Calculated properties

Compound & Symmetry & System & Functional & Remark & Result \\
\hline
O3PtSe & P21/m & - & the study of doping limits (r2SCAN+rVV10, against HSE06's band edges) & - & p-type doping limit relative to the valence band maximum -0.69 eV; E_C − E_F at the n-type doping limit 1.45 eV \\
HfNTe & C2/m & (001) surface, slab: large & r2SCAN & - & E_ad of F using r²SCAN 1.01 eV \\
O12Si5Ti & P2 & - & r2SCAN+U & - & density ρ 2.60 g cm⁻³ \\
B3Co2Fe3 & I-42m & - & r2SCAN & - & net spin moment 1.16 μB per atom \\
Co2PaSi2 & I4/mmm & - & r2SCAN & - & density ρ 9.16 g cm⁻³; ΔE vs. competing phases -96 meV per atom; cohesive energy (E_coh) 5.72 eV atom⁻¹; density of states at the Fermi energy 0.46 per eV per atom \\
AlFe3Sc2 & P63/mmc & (10-13) surface plane & r2SCAN & - & surface energy per unit area 1.86 J m⁻² \\
Bi2CdI12MgZn & P312 & - & HSE06 & - & theoretical E_gap 3.16 eV \\
Cu6NaO18Rh9 & P31m & - & r2SCAN & the magnetic order is undecided & maximum on-site magnetic moment 0.17 Bohr magnetons; μ_0M 0.00 T; magnitude of the spin polarization at the Fermi level 3 %; ferromagnetic stabilization energy relative to the lowest competing magnetic order -1 meV per magnetic atom \\
PtGe3O8 & C2/c & - & an optimally tuned hybrid (PBE-based, with a spin-orbit correction) & - & theoretical smallest vertical gap minus fundamental gap at the optimally tuned hybrid level 0.11 eV \\
CGd2O5 & Pnma & - & r2SCAN & - & modulus of rigidity (G) 58 GPa; Young modulus 152 GPa \\
Mg4ZnGa10Sn5N20H & P1 & no spin & r2SCAN & - & density ρ 5.63 g cm⁻³; cohesive energy (E_coh) 4.14 eV atom⁻¹; density of states at the Fermi energy 0.041 per eV per atom \\
CoScSi2 & P63/mmc & - & r2SCAN & - & density ρ 4.69 g cm⁻³; cohesive energy (E_coh) 5.25 eV atom⁻¹; density of states at the Fermi energy 0.099 per eV per atom \\
O6Sr2WZn & P21/c & (010) surface plane & r2SCAN & - & VBM depth below vacuum 6.17 eV \\
CaN7Nd6 & R-3 & (3-2-12) surface plane, slab: large & RPBE & - & RPBE ΔE_ads(*H) -1.67 eV; RPBE ΔE_ads(*Cl) -0.62 eV; difference in energy of adsorption (H minus Cl) at the GGA-RPBE level -1.05 eV \\
Er2NiRhSb2 & P-4m2 & - & r2SCAN+rVV10 & - & volume 21.4 Å³ per atom \\
Cu2Li2NbNi9Sb4 & I4/mmm & (001) surface plane, no spin & r2SCAN & - & surface energy per unit area 0.29 J m⁻² \\